Computed values

- magnesium monoxide, (001) surface slab, thickness of about 8 Å, with substitution of the outermost Mg by Zn: HSE06@PBE computed electronic band gap 3.11 eV
- orthorhombic copper germanium telluride in Imm2, (100)-oriented surface, 8.5-Å-thick slab: r2SCAN (remark: doubtful) DOS within ~0.2 eV of EF 0.240 states/eV per atom